Computed values

RuO3F⁻ + F dissociation channel of electron attachment to an isolated RuO3F2 molecule / CCSD(T)//ωB97X-D3(BJ) (remark: not checked against measurements; some of this molecule's thresholds have a large triples correction) / thermochemical threshold energy at 0 K -1.59 eV